r2SCAN+U+rVV10 gives trigonal CsNiCoCl<sub>6</sub> (cesium nickel cobalt chloride) (space group #149) an electron band mass of 21.00 mₑ.

r2SCAN meta-GGA gives orthorhombic Na<sub>3</sub>AlP<sub>2</sub> (sodium aluminum phosphide) (space group #72) an electron band mass of 0.50 mₑ.

r2SCAN+rVV10 predicts that orthorhombic C<sub>13</sub>H<sub>12</sub>S<sub>2</sub> (space group #18) has an electron band mass of 4.50 mₑ.

r2SCAN meta-GGA predicts that hexagonal RbCaCO<sub>3</sub>F (space group #187) has an electron band mass of 0.58 mₑ.

r2SCAN+rVV10 predicts that monoclinic Li<sub>4</sub>BeBr<sub>6</sub> (lithium beryllium bromide) (space group #9) has an electron band mass of 0.42 mₑ.

r2SCAN meta-GGA predicts that AgPtF6 (space group C2/c) has an electron band mass of 8.30 mₑ.

r2SCAN meta-GGA gives IrPS (space group Pca21) an electron band mass of 0.63 mₑ.

r2SCAN+U+rVV10 predicts that monoclinic KSr<sub>2</sub>TiCl<sub>8</sub> (potassium strontium titanium chloride) (space group #10) has an electron band mass of 18.00 mₑ.

r2SCAN meta-GGA predicts that double perovskite TiMgLa<sub>2</sub>O<sub>6</sub> has an electron band mass of 3.10 mₑ.

r2SCAN meta-GGA predicts that triclinic Nb<sub>2</sub>Rb<sub>4</sub>Si<sub>8</sub>O<sub>23</sub> (space group #2) has an electron band mass of 21.00 mₑ.

r2SCAN+rVV10 predicts that MoRb₂O₂S₂ (space group C2/c, #15) has an electron band mass of 1.50 mₑ.

r2SCAN meta-GGA gives tetragonal ScSrS<sub>2</sub>F (space group #123) an electron band mass of 0.41 mₑ.

r2SCAN+U+rVV10 predicts that trigonal MnRb<sub>3</sub>Ge<sub>2</sub>Br<sub>9</sub> (space group #164) has an electron band mass of 0.34 mₑ.

r2SCAN+rVV10 gives monoclinic HfCs<sub>2</sub>Br<sub>4</sub>Cl<sub>2</sub> (space group #12) an electron band mass of 2.30 mₑ.

r2SCAN meta-GGA predicts that tetragonal AcLi<sub>2</sub>BS<sub>4</sub> (space group #121) has an electron band mass of 0.45 mₑ.

r2SCAN+rVV10 gives triclinic C<sub>12</sub>H<sub>22</sub>O<sub>6</sub>Zn (space group #2) an electron band mass of 4.10 mₑ.

r2SCAN meta-GGA gives AuVS2 (space group P63/mmc) an electron band mass of 0.40 mₑ.

r2SCAN+rVV10 predicts that orthorhombic YNH<sub>15</sub>B<sub>3</sub> (space group #36) has an electron band mass of 0.95 mₑ.

r2SCAN+rVV10 predicts that rhombohedral Zn<sub>3</sub>In<sub>2</sub>Te<sub>6</sub> (zinc indium telluride) (space group #146) has an electron band mass of 0.17 mₑ.

r2SCAN+rVV10 gives monoclinic Rb<sub>3</sub>AcBi<sub>2</sub>S<sub>6</sub> (rubidium actinium bismuth sulfide) (space group #12) an electron band mass of 0.92 mₑ.

r2SCAN+rVV10 predicts that tetragonal MgGa<sub>2</sub>Se<sub>4</sub> (magnesium gallium selenide) (space group #121) has an electron band mass of 0.18 mₑ.

r2SCAN+rVV10 predicts that KCaRhCl6 (space group P-31c) has an electron band mass of 21.00 mₑ.

r2SCAN+rVV10 predicts that monoclinic Tl<sub>5</sub>ICl<sub>4</sub> (space group #12) has an electron band mass of 0.35 mₑ.

r2SCAN meta-GGA gives Sr3Al3Ge2SbO14 (space group P321) an electron band mass of 0.45 mₑ.

r2SCAN+U predicts that BaCoO₇YZn₃ (space group Cmc2₁) has an electron band mass of 11.00 mₑ.

r2SCAN meta-GGA gives Na3La2YS6 (space group C2/m) an electron band mass of 0.68 mₑ.

r2SCAN+rVV10 predicts that monoclinic K<sub>2</sub>MgZr<sub>2</sub>S<sub>6</sub> (potassium magnesium zirconium sulfide) (space group #12) has an electron band mass of 0.93 mₑ.

r2SCAN+U predicts that Mn2FeWO6 (space group P1) has an electron band mass of 3.20 mₑ.

r2SCAN meta-GGA predicts that trigonal TaK<sub>3</sub>Cl<sub>2</sub>F<sub>6</sub> (space group #164) has an electron band mass of 15.00 mₑ.

r2SCAN+rVV10 predicts that rhombohedral KBiCu<sub>2</sub>Cl<sub>6</sub> (potassium bismuth copper chloride) (space group #148) has an electron band mass of 0.87 mₑ.

r2SCAN+rVV10 gives trigonal Mg<sub>2</sub>Al<sub>2</sub>Te<sub>5</sub> (magnesium aluminum telluride) (space group #164) an electron band mass of 0.35 mₑ.

r2SCAN+U predicts that monoclinic Mn<sub>2</sub>Nb<sub>3</sub>VO<sub>12</sub> (manganese niobium vanadium oxide) (space group #7) has an electron band mass of 9.90 mₑ.